When Pt on Mo's site in 3R-MoS2 [R3m] is calculated with DD-RSH-CAM, the d$_{min}$(Pt–S), q = 0 is 2.31 Å, the off-center displacement of Pt (charge state 0) is 0.60 Å, the d$_{min}$(Pt–S), q = -1 is 2.31 Å, the off-center displacement of Pt (charge state -1) is 0.66 Å, the d$_{min}$(Pt–S), q = -2 is 2.30 Å and the off-center displacement of Pt (charge state -2) is 0.68 Å.